Sc2CaSiN4 (Cmcm, orthorhombic), neutral nitrogen vacancy (next to 4 Sc), cell size N_atoms = 48 | DFT-r2SCAN | average outward displacement of the defect's nearest neighbors: 0.075 angstrom | maximum atomic displacement in the host lattice: 0.167 angstrom
CoRh3Ru3(11-20) (R3m, rhombohedral), slab thickness = 6.6 Å | MACE-MPA-0 (machine-learned potential) | specific surface energy: 2.5 J/m²
ilmenite-type calcium stannate, platinum-on-tin substitution, 1/8 substitution | vdW-DF-cx (remark: doubtful: it includes the strain energy of another functional's geometry) | ΔE_sub: 3.9 eV
Al3NP2 (P-4m2, tetragonal), oxygen-on-phosphorus substitution (site 3 of 3), 1/16 substitution | DFT-PBEsol (remark: doubtful) | total magnetization of the cell: 0.185 μ_B | maximum atom-resolved spin moment: 0.003 μ_B
Mo2Ti3WC6(100) (C2/m, monoclinic), slab thickness = 4.6 Å | DFT-PBEsol | specific surface energy: 3.4 J/m²
AlGaCu2Pd2Zr2 (P-4m2, tetragonal), neutral palladium antisite on the copper site, cell size N_atoms = 32 | optPBE-vdW | average DOS within approximately ±0.4 eV of the Fermi level: 0.446 states/eV per atom
La2Cu3Al (P63/mmc), (10-10) surface, 4.8 Å film | r2SCAN+SOC | average DOS within approximately ±0.2 eV of the Fermi level: 0.922 states/eV per atom
Al4P3As (P3m1, trigonal), silicon-on-arsenic substitution, 1/4 substitution | rMS-RPBEl (remark: doubtful: the moment doesn't fit the electron count, so bands are partly filled on this k-mesh) | total magnetization of the cell: 0.565 μ_B | maximum atom-resolved spin moment: 0.094 μ_B
Ga4Al2AsSb5 (P1), In substituting for Ga (site 2 of 4), 1 in 12 | DFT-r2SCAN | calculated widest gap in the density of states around E_F: 0.358 eV | calculated E_LUMO − E_HOMO: 0.358 eV
MnCr2V (I4/mmm, tetragonal) | DFT-r2SCAN (remark: doubtful: it includes the strain energy of another functional's geometry) | ΔH_f: 0.1 eV atom⁻¹
Ga2Te5 (digallium pentatelluride) (I4/m, tetragonal), silver-on-tellurium substitution (4-fold site), 1/20 substitution | DFT-PBEsol | calculated E_LUMO − E_HOMO: 0.000 eV
Rb2ReCl6 (Fm-3m) | DFT-HSE06 (remark: not the ground state) | maximum atom-resolved spin moment: 2.122 μ_B